{"formula": "OH-terminated α-cristobalite SiO2(101) with 4.9 single Si-OH groups per nm²", "case": "band of the O-H stretch of OH bonded to Hf (one mode per cell) at the reacting site after the step Hf-O-H* + ZrCl4 → Hf-O-ZrCl3* + HCl (earlier: HfCl4 binds at O-H and loses Cl as HCl, then H2O replaces the grafted group's Cl with OH, releasing HCl (three times)), in-plane cell area of 1.6 nm²", "xc": "rev-vdW-DF2", "remark": "such values missed their lab check in r2SCAN+rVV10; the product may have lower forms", "vibrational frequency in the harmonic approximation [1/cm]": 3736}
{"formula": "otherwise H-covered Si(001)-2×1", "case": "band of the antisymmetric Ge-H stretch of GeH3 bonded to Si (mixed with the antisymmetric Ge-H stretch of GeH3 bonded to Ge; 2 modes per cell) at the reacting site after the step Ge2H6(g) → GeH3* + GeH3* (at neighbouring atoms of two dimers in one row (bare Si and bare Ge)), 2.4 nm² cell", "xc": "r²SCAN+rVV10", "remark": "the product may have lower forms", "harmonic vibrational frequency (intensity-weighted average) [1/cm]": 2144, "ν_anh (Morse estimate) [1/cm]": 2067, "harmonic freq. (deuterated, H → D) [1/cm]": 1529}